First-principles data

Q: What does GGA-PBEsol give for Cd2Pb2SSe3 [Cm]?
A: The average distance from the Cd site to its 5 nearest neighbors is 2.793 Å.